Simulation summary

[LDA] AlN/GaN gated with TiC (strain = +0%, barrier thickness = 11 ML, In in channel layer no. 4) (remark: planes in order from the GaN): sheet concentration N_s = 18.2 10¹²/cm², average potential barrier height = 2.25 eV, min. buckling of a nitride atomic layer = 0.55 Å, depth of the electron gas = 7.52 Å, intersubband energy separation ΔE = 1.01 eV
[PBE] NbC on nitride planes Al·Al·Al·Al·Al·Al·Al·Al·Al·Al·Al·Al·Al on GaN at −2% strain, In in channel plane 4 (remark: planes in order from the GaN): sheet concentration N_s = 23.5 10¹²/cm², average potential barrier height = 2.07 eV, min. buckling of a nitride atomic layer = 0.60 Å, depth of the electron gas = 8.11 Å, intersubband energy separation ΔE = 1.15 eV
[DFT (PBEsol)] NbN on nitride planes Al·Al·Al·Al·Ga·Al·Al·Al·Al·Al·Ga·Al on GaN at −1.3% strain, In in channel plane 2 (remark: planes in order from the GaN): sheet concentration N_s = 22.5 10¹²/cm², average potential barrier height = 1.54 eV, min. buckling of a nitride atomic layer = 0.57 Å, depth of the electron gas = 3.59 Å, intersubband energy separation ΔE = 0.970 eV